{"compound": "(102)-oriented LaNi2P2 surface", "space_group": "I4/mmm", "system": "spin polarisation off", "method": "r2SCAN", "work function [eV]": 4.04}
{"compound": "OF2", "space_group": "Imm2", "method": "BSE on r2SCAN", "linear dichroism of the F K edge [Mb]": 10.88, "depth of the F K edge's first peak under the conduction band by the Bethe-Salpeter equation [eV]": 8.2}
{"compound": "PmPt2B2C", "space_group": "I4/mmm", "method": "r2SCAN", "volume [Å³/atom]": 13.1}
{"compound": "Rb2MgGeTe4", "space_group": "C2", "method": "r2SCAN+rVV10", "magnetic moment [μB/atom]": 0.00}